C3ReW2 (P-6m2), partner: Ni(001) by r2SCAN => work of adhesion at the interface with Ni(001) calculated with the r2SCAN functional 4.12 J/m^2